We ran r²SCAN+D4 on monoclinic ordered In0.5Ga0.5S0.5Se0.5 in Cm and found that its electron effective mass is 0.28 electron masses.

When orthorhombic BiIn2PO8 in Immm is calculated with hybrid DFT (HSE06), the electron effective mass is 0.20 electron masses.

We ran DFT (r2SCAN) on TlAlPAs in R3m and found that its electron effective mass is 0.04 electron masses.

We ran DFT (r2SCAN) on rhombohedral AlLaPAs in R3m (remark: doubtful) and found that its electron effective mass is 0.95 electron masses.

When YScO2S in P4mm is calculated with DFT (r2SCAN), the electron effective mass is 0.86 electron masses.

We ran DFT (LDA) on tetragonal Li2GeN2 in I4/mmm and found that its electron effective mass is 0.42 electron masses.

When trigonal Ba3Sb2 (barium antimonide) in P-3m1 is calculated with rev-vdW-DF2 (remark: doubtful: the gap is so narrow that the bands may be inverted), the electron effective mass is 0.33 electron masses.

We ran MN12-L on rhombohedral ordered MgSe0.5Te0.5 in R-3m and found that its electron effective mass is 0.30 electron masses.

When Ba3STe2 in I4/mmm is calculated with DFT (r2SCAN) (remark: doubtful), the electron effective mass is 0.40 electron masses.

We ran DFT (r2SCAN) on orthorhombic Zn2HfO4 (zinc hafnium oxide) in Imma and found that its electron effective mass is 0.32 electron masses.

We ran TASK on rhombohedral SrBiSbSnO6 in R3 and found that its electron effective mass is 1.40 electron masses.

When monoclinic GaSeI in C2/m is calculated with DFT (LDA) (remark: doubtful), the electron effective mass is 0.34 electron masses.

When rhombohedral Zn3CaSe3Te in R3m is calculated with DFT (PBEsol), the electron effective mass is 0.12 electron masses.

When Cs2AgBiBr6 in Fm-3m is calculated with TASK, the electron effective mass is 0.31 electron masses.

We ran AM05 on orthorhombic ZnSiSb2 in Pna21 and found that its electron effective mass is 0.14 electron masses.

When Li4AgCl5 in R3m is calculated with vdW-DF-C09, the electron effective mass is 0.72 electron masses.